Simulation summary

tetragonal Hg$_{5}$Se$_{2}$Te$_{3}$ [I$\bar{4}$m2], (100) facet, t$_{film}$ = 4.5 Å by PBEsol -> electron affinity χ 4.08 eV